Within hybrid DFT (HSE06), the (100) surface of Y2Ge3N4O3 (P-421m) (3.9 Å film) is found to have a valence band maximum below the vacuum level of 5.3 eV.